Calculated properties

crystal & symmetry & method & result \\
\hline
Cd2Zn4Se3Te3 & P3m1 & PET-OMat-S (machine-learned potential) & elastic stiffness c44 13.78 GPa; Hill-averaged Poisson ratio 0.323; speed of sound (longitudinal, polycrystalline) 3.545 km s⁻¹; transverse sound velocity vt of the polycrystalline aggregate 1.811 km s⁻¹; Debye temperature from elastic constants 197.4 K \\
C6H10Br2N2Pt & P21/c & r2SCAN+D3(BJ) & electron effective mass 4.11 m₀ \\